Simulation summary

| crystal | case | theory | remark | stable charge state across the a-In3GaZn2O8 band gap [e] |
|---|---|---|---|---|
| defect complex of Al_In and H near the interface of amorphous HfO2 on amorphous In3GaZn2O8 | within non-crystalline In3GaZn2O8, 1.5 Å from interface no. 1 | TASK | one site in one model; shallow levels aren't counted; the passivant doesn't stay bonded at the defect; its depth differs with its charge | 1 |
| W on In's site near the interface of amorphous Al2O3 on amorphous In3GaZn2O8 | 6.5 Å into the amorphous In3GaZn2O8 from interface 1 | DFT-r2SCAN | one site in one model; shallow levels aren't counted | 3 |